Calculated properties

Formula	Space group	Method	Average Pb-site bond length (6 nearest neighbors) [Å]
Pb2SnI6	C2/m	r²SCAN+rVV10	3.232
K2ThPbSeS3	Pm, monoclinic	r²SCAN	3.010